Simulation summary

Compound, Symmetry, Case, Functional, Remark, Surface formation energy [J m⁻²], observed
Zr3Ir, I-42m, (110) surface, r2SCAN, -, 1.72, -
Zr2FeCo3(0001) surface, R-3m, -, r2SCAN, -, 2.34, -
CuSbTe(010) surface, Pbcn, -, r2SCAN, -, 0.34, -
sapphire (aluminum(III) oxide), -, (01-15)-oriented surface, r2SCAN, -, 2.26, "Al2O3 (R-3c): mean surface energy = 1 J/m² (from equilibrium with liquid nickel, sessile drop)"
Rb2Au5In3(112) surface, C2/m, -, r2SCAN, -, 0.45, -
Hf5CuSn3(10-10) surface, P6_3/mcm, -, r2SCAN, -, 1.47, -
calcium lanthanum sulphide(100) surface, I-42d, -, r2SCAN, -, 0.68, -
K4BaNb5O15(40-1) surface, C2/m, -, r2SCAN, -, 1.00, -
CaPrNi2O6(010) surface, P2_1/m, -, r2SCAN, -, 1.41, -
niobium monoarsenide(114) surface, I4_1md, -, r2SCAN, -, 2.05, -
MgNi4As2, P42/mnm, "(201) surface, no spin", r2SCAN, -, 1.29, -
Cu2ZnSiTe4, I-4, (100) surface, r2SCAN+rVV10, -, 0.72, -
Ca3UAs4(100) surface, I4/mmm, -, r2SCAN+rVV10, -, 0.72, -
Cd4Te3Se, Pmn21, (230) surface, r2SCAN+rVV10, -, 0.35, -
NdP5(120) surface, P2_1/m, -, r2SCAN, -, 0.81, -
CuIn3P2S2(001) surface, P-4m2, -, r2SCAN+rVV10, may be polar, 1.09, -
LiGe2N3(110) surface, Cmc2_1, -, r2SCAN, -, 1.52, -
Ca3Al2Ge2(001) surface, Immm, -, r2SCAN, -, 0.54, -
In2AlSb3, I-4m2, (100) surface, r2SCAN+rVV10, -, 0.61, -
Zr5Sn3(11-22) surface, P6_3/mcm, -, PBEsol, -, 1.69, -
HfCuGa(11-24) surface, P6_3/mmc, -, r2SCAN, -, 1.84, -
ThRuSi2, P21/m, (010) surface, r2SCAN, -, 1.66, -
orthorhombic sodium perchlorate(010) surface, Cmcm, -, r2SCAN, -, 0.15, -
W2Al(310) surface, P4_2/mnm, -, r2SCAN, -, 2.83, -
alpha-copper divanadate(110) surface, -, -, r2SCAN, -, 0.49, -
Al2CS(102) surface, I-42d, -, r2SCAN+rVV10, -, 1.82, -
Lu6WO12, R-3, (21-31) surface, r2SCAN, -, 1.13, -
BaAs2, Pc, (001) surface, r2SCAN, may be polar, 0.52, -
Sc3MgCo8, R3m, (10-14) surface, r2SCAN, -, 2.04, -
calcium monoaluminate-II(010) surface, -, -, r2SCAN, -, 1.54, -
ordered CuTe0.75S0.25(021) surface, Pmn2_1, -, r2SCAN+rVV10, perhaps lowered by a distortion, 0.50, -
Ruddlesden-Popper Sr2CoO4(001) surface, -, -, r2SCAN, -, 0.63, -